First-principles data

Crystal  Case  Functional  Remark  C_Q(¹⁷O) [MHz]
a-InGaZnO4 (low density, 5.24 g/cc)  O atom (bonded to 2 Ga and 1 Zn; 2.71 Å from the defect) at an O vacancy holding two H (charge 0; as two H on metals; the missing O was bonded to 2 Ga and 1 Zn; nearest metals Ga at 1.7 Å, Ga at 1.9 Å, Zn at 3.4 Å, In at 3.9 Å and Ga at 4.1 Å)  LAK on r2SCAN geometries  such values missed their lab check; a learned potential made the glass  4.63